Cd6S3Se2Te [P31m] was studied in PBE+D3(BJ) (remark: doubtful: it includes the strain energy of another functional's geometry), where its formation enthalpy equals -0.6 eV atom⁻¹.
PtIrMn6N2 [P4/mmm] was studied in DFT (PBE) (remark: doubtful), where its formation enthalpy equals -0.3 eV atom⁻¹.